non-crystalline In–Ga–Zn oxide with [In]:[Ga]:[Zn] = 2:3:1, Ga atom (bonded to 4 O; 2.28 Å from the defect) at an O vacancy (charge +2; the missing O was bonded to 1 In, 2 Ga and 1 Zn; nearest metals Zn at 2.2 Å, Ga at 2.3 Å, Ga at 2.3 Å, In at 2.5 Å and Ga at 3.3 Å) by r2SCAN (remark: not checked against measurements; a learned potential made the glass; includes a lasting rearrangement of the glass; without the cell's charged background, about 0.2 eV higher per unit of positive charge; with the core hole its sign may differ) → Ga 1s BE shift (initial state only) vs. mean Ga BE of the defect-free film -0.18 eV, initial-state gallium 1s core-electron binding energy minus that of the same atom without the defect -0.09 eV
O dangling bond (backed by one Si) near the interface of SiO<sub>2</sub> on pseudomorphically strained Si<sub>0.75</sub>Ge<sub>0.25</sub>(110) lattice-matched to Si, 5.7 Å into the amorphous SiO2 from interface 1, total charge 0, reaction: O-H + H′2 → O-H′ + HH′ by HSE06 (remark: one path at one site in one model; this method missed its lab check) → E<sub>TS</sub> − E<sub>IS</sub> 2.80 eV, activation energy of the reverse reaction 2.80 eV, reaction energy, ΔE 0.00 eV
clean β-Si<sub>3</sub>N<sub>4</sub>(0001) slab, surface Si atom (bonded to 3 N, and to Cl of the adsorbate; 0.3 Å below the adsorbate-free surface's top heavy atom) beside reacted SiHCl3 (split into Cl2HSi (on N and Si) and Cl (on Si)), surface concentration Γ = 0.67 nm⁻² by r²SCAN ΔSCF on r²SCAN+rVV10 geometries (remark: its lab check passed, but had no case like this; the surface is metastable, as it has a lower form; other products may be lower) → BE(Si 2p3/2) relative to E<sub>vac</sub> of the surface prior to adsorption (single-line experimental calibration) 107.32 eV, ΔE<sub>B</sub>(Si 2p3/2) relative to the substrate line 0.51 eV, initial-state contribution to the Si 2p3/2 core-level shift relative to the substrate peak 0.56 eV, Si 2p3/2 XPS shift due to final-state effects, measured from the substrate's own peak -0.05 eV
bond scission of adsorbed Pt(CH<sub>2</sub>CHCH<sub>2</sub>)<sub>2</sub> that gives Pt(CH<sub>2</sub>CHCH<sub>2</sub>)(CH<sub>2</sub>CHCH)* and H* on platinum (111) by harmonic transition-state theory on r²SCAN+rVV10//rev-vdW-DF2 (remark: the same calculation in rev-vdW-DF2 missed its lab check on barriers) → log10 of the rate constant of the forward reaction in s⁻¹ at 200 °C 6.2, log10 of the rate constant of the forward reaction in s⁻¹ at 300 °C 7.5, log10 of the rate constant of the forward reaction in s⁻¹ at 400 °C 8.4, log10 of the reverse reaction rate per site in s⁻¹ at unit coverages and 300 °C 4.3, base-10 logarithm of the reactive sticking coefficient at 300 °C 0.0
freestanding (011)-oriented ZrO<sub>2</sub> thin film 8 cation layers thick, cut from the ferroelectric orthorhombic Pca2_1 phase, polar c axis, coverage of 1 H<sub>2</sub>O per 38 Å² on each face by one-shot HSE06 on r²SCAN+rVV10 orbitals and geometries (remark: the same calculation in r2SCAN+rVV10 missed its lab check; includes the effect of the field from its faces' net charge; the bare film is only metastable; it may have no barrier to the lower form; only metastable) → adsorption energy per H<sub>2</sub>O relative to the bare film (negative if favorable) -1.725 eV
individual Fe atom on a free-standing 1H-WS<sub>2</sub> monolayer in which O occupies one S site of the upper S plane by HSE06+rVV10 on r²SCAN+rVV10 geometries (remark: not checked against measurements; the path crosses beside the opening; assumes that the spin changes freely) → ΔE‡ for downward passage through the sheet, relative to the landing site on the upper face 2.75 eV, out-of-plane diffusion barrier across the sheet from the bottom side, from the landing site 2.46 eV
bare (110)-oriented niobium surface, ordered monolayer of the thiol C6H6S (R-SH → RS* + ½ H2, R = phenyl) by rev-vdW-DF2 (remark: not checked against measurements; a small difference, which magnifies errors) → differential reaction energy per molecule from 4.34 to 5.21 molecules/nm² (negative = favorable) -1.7 eV
bare siloxane-reconstructed α-quartz SiO<sub>2</sub>(0001), etch step (*O)2SiF2 + HF(g) → (*O)SiF3 + *OH (HF breaking the Si-O back bond; once the site has reacted with 2 HF), cell area 1.44 nm² by transition-state theory on r²SCAN+rVV10 (remark: this method missed its lab check on barriers) → log10(r/s⁻¹) for barrier crossing per vacant site from the gas at 1 Torr and 25 °C -6.4, log10(r/s⁻¹) for barrier crossing per vacant site from the gas at 1 Torr and 250 °C -2.9, log10(r/s⁻¹) for barrier crossing per vacant site from the gas at 1 Torr and 600 °C -1.0, log10 k (k in s⁻¹, reaction from the adsorbed state, 25 °C) -1.2, log10 k (k in s⁻¹, reaction from the adsorbed state, 250 °C) 3.8
(100)-oriented Si slab with a 2×1 reconstruction and every dimer atom singly terminated by F, one impact of a neutral 25 eV Ne atom, perpendicular incidence, path 1.31 Å from one Si lying 2.5 Å below the top and 0.63 Å from a second Si lying 3.9 Å below the top, slab temperature 0 K, depths referenced to the highest host atom, positive downward by r²SCAN molecular dynamics (remark: one trajectory, not a mean) → kinetic energy of the impinging particle at a simulation time of 26.3 fs 23.44 eV, kinetic energy of the impinging particle at a simulation time of 30.7 fs 21.42 eV, kinetic energy of the impinging particle at a simulation time of 45.9 fs 4.32 eV, kinetic energy of the impinging particle at a simulation time of 69.8 fs 0.75 eV, kinetic energy of the impinging particle at a simulation time of 214.7 fs 0.51 eV, kinetic energy of the impinging particle at a simulation time of 343.7 fs 0.72 eV
amorphous Al<sub>2</sub>O<sub>3</sub> with an areal fluorine density of 7.2 atoms/nm², etch step *AlF + *O + HF(g) + H2O(g) → *AlF-F + *O-H + H2O(g) (HF splitting its H-F bond over AlF and O, with H2O as the proton's relay), site with one Al atom bonded in the initial state to F at 1.78 Å and to O at 1.80, 1.88, 1.88 and 1.88 Å, surface supercell of 1.11 nm² by r²SCAN+rVV10 (remark: one patch of a glass that a learned potential made; one site of one small amorphous model; the saddle covers only a later part of the step; the surface is metastable, as it has a lower form; so low a frequency is only rough) → lower limit of the transition-state imaginary vibrational frequency 78 1/cm
amorphous indium gallium oxide with an atomic In:Ga ratio of 1:5, O atom (bonded to 3 Ga; 3.07 Å from the defect) at an O vacancy (charge +2; the missing O was bonded to 3 Ga; nearest metals Ga at 1.9 Å, Ga at 1.9 Å, Ga at 2.0 Å, Ga at 3.5 Å and Ga at 3.6 Å) by r2SCAN (remark: such values missed their lab check; a learned potential made the glass) → C_Q(¹⁷O) 6.13 MHz, asymmetry parameter of the nuclear quadrupole interaction 0.86
Zn adatom on Zr(0001) by r²SCAN+rVV10 (remark: this method missed its lab check on barriers; the slab's magnetism may be an artefact) → activation energy for adatom hopping along the easiest direction 0.197 eV
the gas-phase dissociation PtCl2(PMe3)⁺ → PtCl(PMe3) + Cl⁺ by ωB97M-V//ωB97X-D3(BJ) (remark: not checked against measurements; includes a large, rough spin-orbit shift) → energy change on dissociation at 0 K 8.19 eV
B substituting for the C atom at a dangling-bond site (three Si back bonds) near the interface between SiO<sub>2</sub> and the polar faces of 4H-SiC, in the 4H-SiC, 1.0 Å away from interface 2 with SiO<sub>2</sub>, C face (000-1) by r2SCAN (remark: one site in one model; shallow levels aren't counted) → equilibrium defect charge at E<sub>F</sub> − E<sub>V</sub> = 0, referenced to the 4H-SiC valence band 1 e, stable charge state at the CBM of 4H-SiC -1 e
WO<sub>3</sub>(001) (monoclinic phase, bare surface), etch step COF2(g) → COF (on 1 O) + F (on 1 W) (COF2 breaking its C-F bond), 1.08 nm² supercell by ωB97M-V//r²SCAN+rVV10 (remark: not checked against measurements) → product energy with respect to the separated reactants -0.46 eV
NbBr5 adsorbed on Si-terminated NbSi2(10-12) precovered with 3.3 N(CH3)2 per nm², 1.53 nm² cell by rev-vdW-DF2 (remark: this method missed its lab check on clean surfaces; the layer rearranges into a higher form than its reference, and a lower one may exist; it may split as it lands; an adsorbed state may be short-lived; the search may have missed a lower arrangement of the layer) → change in adsorbate binding energy from the clean surface (positive = weakened, negative = strengthened) 1.39 eV
dissociation of adsorbed SiBr<sub>3</sub> into adsorbed SiBr<sub>2</sub> and Br on Mo/Si-terminated tetragonal MoSi<sub>2</sub>(110) by r²SCAN+rVV10//rev-vdW-DF2 (remark: the same calculation in rev-vdW-DF2 missed its lab check) → energy barrier for the surface reaction from the adsorbed initial state 0.14 eV
Pt(MeCp)Me3 adsorbed on bare Al(111), coverage 0.91 per nm², intact by r²SCAN+rVV10 (remark: at best metastable, as a reacted form is lower in r2SCAN+rVV10) → min. nonbonded d(H···Al), H in adsorbate, Al in surface 2.86 Å, largest Pt-C bond length change, adsorbed minus free molecule 0.019 Å
copper dialuminide (I4/mcm, tetragonal), Cd dopant on a Cu site, chemical potentials bounded by the elemental phases or spontaneous vacancy formation, competing compounds not considered by r2SCAN (remark: not checked against measurements) → solution energy of Cd under Cu-rich conditions, relative to bulk Cd 1.86 eV, solution energy of Cd under Al-rich conditions, relative to bulk Cd 1.38 eV
the transition state of the gas-phase silylation Rh(EtCp)(cod) + SiH4 → Rh(SiH3)(cod) + EtCpH, singlet path, step 1 of 2; EtCpH: 1-ethylcyclopentadiene, cod: 1,5-cyclooctadiene by ωB97X-D3(BJ) → Rh-C internuclear distance for the bond broken in going from reactants to products 2.14 Å, Mayer bond index of the Rh-C bond that the reaction cleaves 0.88, H-Si internuclear distance for the bond broken in going from reactants to products 1.52 Å, Mayer bond index of the H-Si bond that the reaction cleaves 0.65, Rh–Si distance (bond formed in the reaction) 2.75 Å, Mayer bond order of the new Rh–Si bond made by the reaction 0.33
F⁻-mediated scission of the Si-Si σ bond in SiF<sub>3</sub>-SiF<sub>3</sub> in water (cluster model of silicon), 3 extra explicit H2O, [etchant] = 1 M, associative pathway by LC-ωPBE-D3(BJ)/SMD//B3LYP-D4 (remark: this method missed its lab check) → activation free energy at 25 °C (largest rise from the reactants or any earlier minimum) 64.1 kJ mol⁻¹, log10 of the Eyring rate constant per bond (s⁻¹) at 25 °C and 1 M etchant 1.6
diniobium nitride (P-31m, trigonal), migration of the O interstitial, (001) in-plane, fastest direction overall, O<sub>2</sub> gas at 1 bar, extrapolated from infinite dilution assuming no compound forms by r²SCAN+rVV10 + harmonic transition-state theory on rescaled r²SCAN geometries and vibrations (remark: not checked against measurements; beyond the dilute limit, so only a formal value) → log10 P (permeability in atoms/m/s, T = 100 °C) 31.7, log10 P (permeability in atoms/m/s, T = 400 °C) 25.4, log10 P (permeability in atoms/m/s, T = 800 °C) 22.5
AlN(0001), with OH on three in four of the top Al atoms and H2O on the rest, surface O atom (bonded to Al, and to B of the adsorbate; level with the adsorbate-free surface's top heavy atom) beside intact adsorbed BCl3, coverage 1.00 per nm² by PBEsol ΔSCF on r²SCAN+rVV10 geometries (remark: its lab check passed, but had no case like this; the slab has an unscreened polarization field; the surface is metastable, as it has a lower form; the slab's own field lowers the top's lines by roughly 0.55 eV against the substrate's; a bond of the surface opens) → BE(O 1s) relative to E<sub>vac</sub> of the surface prior to adsorption (single-line experimental calibration) 535.78 eV
4H-silicon carbide, H–C complex (H<sub>i</sub>–C<sub>i</sub>), μ<sub>tot</sub>(q = +1) = 0 μB, μ<sub>tot</sub>(q = 0) = 1 μB by DD-r²SCAN + one-dimensional multiphonon theory with HSE06 coupling (remark: depends on where the coupling is taken; such values missed their lab check badly, and real capture can be far faster) → hole capture cross-section σ<sub>p</sub> at room temperature via direct multiphonon emission, defect charge q = 0 before capture 2.3e-19 cm²